First-principles data

formula	case	theory	remark	result
a-HfO₂ (6.7 OH/nm²)	reaction Hf(NO3)4 → Hf(NO3)3* + NO3* at a full inhibitor layer of acetic acid (bound by AcOH + OH* → C2H3O2* + H2O; 6.7 per nm²), supercell area 1.19 nm², p_gas = 10 Pa	transition-state theory on rev-vdW-DF2//r2SCAN+rVV10	not checked against measurements; a higher saddle may lie on the way; a surface atom is drawn up, over an unknown barrier; no saddle was found; one patch of a glass that a learned potential made; the products lie above the transition state; with estimated vibrations	log₁₀ of the forward reaction rate per surface site (s⁻¹) at 250 °C, back reaction ignored -10.8
bare TiN(100)	reaction [C4H7O2]* + MoO2Cl2 → Cl* + [C4H7O2]MoO2Cl* at a full inhibitor layer of butanoic acid (bound by nPrCOOH → C4H7O2* + ½ H2; 5.6 per nm²), less one molecule per cell,, 1.78 nm² cell, gas at 10 Pa	transition-state theory on optB88-vdW//r2SCAN+rVV10	not checked against measurements; from a constrained structure, not a true saddle; no saddle was found; the adsorbed precursor is ionized, so this holds only at about one per cell; with estimated vibrations	log₁₀ of the forward reaction rate per surface site (s⁻¹) at 400 °C, back reaction ignored 3.9
Co native oxide surface model: wurtzite CoO(0001), 5.7 OH/nm², all bridging	reaction HfCl4 → HfCl3* + Cl* at a full inhibitor layer of butylphosphonic acid (bound by BuPO3H2 → PC4H10O3* + H*; 2.8 per nm²), less one molecule per cell,, supercell area 1.40 nm², p_gas = 10 Pa	transition-state theory on rev-vdW-DF2//r2SCAN+rVV10	not checked against measurements; from a constrained structure, not a true saddle; no saddle was found; this method nearly closes the oxide's gap; with estimated vibrations	log₁₀ of the forward reaction rate per surface site (s⁻¹) at 250 °C, back reaction ignored 4.1
clean Mo(110)	reaction [O]* + MoOF4 → F* + [O]MoOF3* at a full inhibitor layer of acetic acid (bound by AcOH → C2H3O* + O* + ½ H2; 3.9 per nm²), supercell area 1.54 nm², p_gas = 10 Pa	transition-state theory on optB88-vdW//r2SCAN+rVV10	not checked against measurements; with estimated vibrations	log₁₀ of the forward reaction rate per surface site (s⁻¹) at 400 °C, back reaction ignored 4.2
clean Cu(111)	reaction Mo(PhEt)2 → Mo(PhEt)* + PhEt* (Mo(PhEt)2 = bis(ethylbenzene)molybdenum), supercell area 1.48 nm², p_gas = 10 Pa	transition-state theory on r2SCAN+rVV10	this method missed its lab check on sticking probabilities; a structure isn't fully relaxed; crowded by its periodic images; the adsorbed molecule is an ion; the path was followed in a higher electronic state; the saddle covers only part of the step	log₁₀ of the forward reaction rate per surface site (s⁻¹) at 250 °C, back reaction ignored -0.5